DFT results

compound & symmetry & case & theory & remark & result \\
\hline
tetragonal VPO$_{5}$ & No. 129 & nanosheet, layer number N = 1 & rVV10 & - & conduction band minimum below the vacuum level 6.22 eV \\
tetragonal La$_{8}$Ge$_{5}$Sb & No. 82 & V$_\text{La}^{×}$ defect (9-fold site), vs. pure elements, 28 atoms/cell & PET-OMAD-S (machine-learned potential) & - & defect formation enthalpy ΔH$_{f}$ 2.16 eV \\
Zr3SiS8 & P-3m1 & - & r2SCAN+D3(BJ) & - & ΔH$_{f}$ -1.50 eV atom⁻¹ \\
YHSe2 & P21/m & sheet, 1 layer & LDA & - & conduction band minimum below the vacuum level 4.42 eV \\
cubic TiCr$_{2}$Mn & No. 216 & Cr$_\text{Ti}^{×}$ defect, vs. pure elements, 32 atoms/cell & vdW-DF2 & doubtful: it includes the strain energy of another functional's geometry & defect formation enthalpy ΔH$_{f}$ -0.18 eV \\
orthorhombic Ta$_{5}$Ru$_{6}$Ni (001) & No. 71 & t$_{film}$ = 19.1 Å & HSE06 & - & average DOS within approximately ±0.2 eV of the Fermi level 0.369 states/eV per atom \\
CdZn2Se2Te & P3m1 & - & PBEsol & - & effective mass of electrons 0.07 m_e \\
monoclinic Ga$_{5}$PAs$_{2}$Sb$_{2}$ & No. 8 & - & MACE-MPA-0 (machine-learned potential) & - & minimum optical phonon frequency ω$_{min}$ at the Γ point (imaginary modes negative) 50.07 cm-1 \\
Ir2RhGa4 & I4/mmm & - & HSE06 & - & average DOS within approximately ±0.4 eV of the Fermi level 0.318 states/eV per atom \\
tetragonal YPd$_{5}$Si & No. 123 & - & optB88-vdW & - & average DOS within approximately ±0.4 eV of the Fermi level 0.174 states/eV per atom \\
trigonal CsTiO$_{6}$I (11-20) & No. 149 & t$_{film}$ = 10.4 Å & HISS+SOC & - & calculated bandgap 4.76 eV \\
hexagonal InGa$_{3}$Se$_{4}$ & No. 186 & Cd$_\text{Ga}$ defect (site 3 of 3), 1 out of 18 & HSE06+D3(BJ) & - & calculated largest eigenvalue gap in the neighborhood of the Fermi level 0.955 eV; calculated electronic gap between occupied and empty levels 0.000 eV; maximum atom-resolved spin moment 0.123 μ_B \\
tetragonal LaCoBN & No. 129 & Al$_\text{B}$ defect, 1 out of 8 & PBEsol & - & energy of substitution 1.29 eV \\
tetragonal W$_{2}$RuPt (100) & No. 139 & t$_{film}$ = 7.8 Å & PET-OMat-S (machine-learned potential) & - & surface energy 3.11 J m-2 \\
LaPdGe2Si & I4mm & (100) surface, 4.4 Å film & r2SCAN+D3(BJ)-ATM & doubtful & average DOS within approximately ±0.2 eV of the Fermi level 0.466 states/eV per atom \\
rhombohedral PdRhSe$_{3}$ & No. 148 & He$_\text{i}^{×}$ defect, supercell of 30 atoms & r2SCAN+D3(BJ)-ATM & - & average DOS within approximately ±0.4 eV of the Fermi level 0.503 states/eV per atom \\